Simulation summary

orthorhombic BaHgSe$_2$ (Pnma, #62), (001) face | r²SCAN+rVV10 | E$_{surf}$ 0.54 J/m^2
cubic Fe$_6$CuAlC (F$\bar{4}$3m, #216), (110) face | DFT (r2SCAN) | E$_{surf}$ 2.40 J/m^2
monoclinic CsBa$_2$AgHg$_2$Te$_2$Se$_2$F$_2$ (Cm, #8), (110) face | r²SCAN+rVV10 | E$_{surf}$ 0.47 J/m^2
cubic Co$_4$GaAl$_3$ (Im$\bar{3}$m, #229), (110) face | DFT (r2SCAN) | E$_{surf}$ 2.13 J/m^2
kesterite Cu$_2$BeSnS$_4$, (112) face | DFT (r2SCAN) (remark: may be polar) | E$_{surf}$ 0.54 J/m^2
tetragonal SiO$_2$ (silica) (I$\bar{4}$2d, #122), (100) face | DFT (r2SCAN) | E$_{surf}$ 1.33 J/m^2 [experimental value: SiO2 (amorphous): mean surface energy = 0.259 J/m² (296 K, heat of solution)]
rhombohedral K$_5$Bi$_6$Te$_{12}$ (R$\bar{3}$m, #166), (0001) face | r²SCAN+rVV10 | E$_{surf}$ 0.22 J/m^2
rhombohedral YGaF$_6$ (R$\bar{3}$, #148), (11$\bar{2}$0) face | r²SCAN+rVV10 | E$_{surf}$ 0.93 J/m^2